DFT results

PBE gives orthorhombic Fe<sub>2</sub>NaKO<sub>4</sub> (C222<sub>1</sub>) a cell volume per atom of 15.3 Å³/atom.
r2SCAN gives hexagonal FeTiBaH<sub>6</sub> (P-6m2) (remark: the magnetic order is undecided) a maximum local magnetic moment of 2.46 μB, a magnetisation μ<sub>0M</sub> of 0.00 T, a magnitude of the spin polarisation of the Fermi-level density of states of 0.0 % and an E(lowest non-FM order) − E(FM) of -4 meV per magnetic atom.
PBE predicts that rhombohedral URbS<sub>2</sub> (R-3m) has a formation energy from the elements of -1.38 eV per atom.
r2SCAN gives Hf9C8 (P-3m1) a cell volume per atom of 13.2 Å³/atom.
r²SCAN+rVV10 gives orthorhombic CuNaO<sub>2</sub> (Cmcm) a formation energy from the elements of -1.17 eV per atom.
r²SCAN+U predicts that rhombohedral Cr<sub>3</sub>LiO<sub>6</sub> (R3) has a computed E<sub>gap</sub> of 0.00 eV.
r2SCAN predicts that ZrAl3-type Pd3Tl (I4/mmm) has a bulk modulus B of 150 GPa.
r2SCAN predicts that Li2SrCdAs2 (Pmc21) has a magnetization M of 0.00 μB/atom.
r2SCAN gives TiV2Ge3Sb3 (P4/nmm) a magnetization M of 0.03 μB/atom.
an optimally tuned hybrid with spin-orbit coupling predicts that orthorhombic Li<sub>7</sub>Ge<sub>2</sub>O<sub>6</sub>F<sub>3</sub> (Cmc2<sub>1</sub>) has a computed E<sub>gap</sub> of 8.64 eV.
HSE06 gives rhombohedral K<sub>2</sub>ZnC<sub>2</sub>O<sub>6</sub> (R-3m) a computed E<sub>gap</sub> of 5.08 eV.
r²SCAN+U gives LiV2F5 (Imm2) a magnetization M of 0.00 μB/atom.